| Crystal | Space group | Method | Shear elastic modulus [GPa] | Modulus of elasticity in tension [GPa] | experiment |
|---|---|---|---|---|---|
| orthorhombic yttrium iron carbide (YFeC) | Pnma | r2SCAN meta-GGA | 48 | 126 | - |
| cubic Sc-Ni-Cu-Ga compound Sc2Ni4Cu2Ga5 | Pm-3 | r2SCAN meta-GGA | 68 | 175 | - |
| rhombohedral GeSb2Po2Te2 | R-3m | r2SCAN+rVV10 | 25 | 62 | - |
| triclinic Cu8In6RhSnO16 | P1 | r2SCAN meta-GGA | 38 | 103 | - |
| hexagonal nickel palladium phosphide (NiPdP) | P-62m | r2SCAN meta-GGA | 28 | 81 | - |
| rhombohedral barium hafnium oxide (Ba2Hf7O16) | R-3 | r2SCAN meta-GGA | 90 | 235 | - |
| tetragonal Ti-Nb-Fe-Al compound TiNb2Fe4Al | P4/mmm | DFT (PBEsol) | 91 | 241 | - |
| rhombohedral potassium zirconium fluoride (KZr3F13) | R-3m | r2SCAN+rVV10 | 32 | 81 | - |
| orthorhombic titanium tungsten nitride (TiWN2) | Imm2 | r2SCAN meta-GGA | 262 | 631 | - |
| Co3Pd3GeSi2 | P-62m | r2SCAN meta-GGA | 65 | 174 | - |
| cubic cesium platinum hydride (Cs2PtH6) | Fm-3m | r2SCAN meta-GGA | 5 | 14 | - |
| rock-salt LiBr | Fm-3m | r2SCAN+rVV10 | 20 | 49 | shear modulus 15.06 GPa (rock salt, 295 K, Hill average of single-crystal elastic constants, ultrasonic pulse), Young's modulus 37.67 GPa (NaCl structure, polycrystal, 298 K, Voigt-Reuss-Hill average of single-crystal constants, from single-crystal elastic constants) |
| cubic Fe-Au compound Fe3Au | Pm-3n | r2SCAN meta-GGA | 64 | 169 | - |
| rhombohedral copper cobalt oxide (CuCoO2) | R-3m | r2SCAN+U | 74 | 198 | - |
| monoclinic magnesium iron oxide (Mg7Fe22O40) | Cm | r2SCAN+U | 72 | 189 | - |
| hexagonal Ta-Ru compound TaRu7 | P-6m2 | r2SCAN meta-GGA | 162 | 415 | - |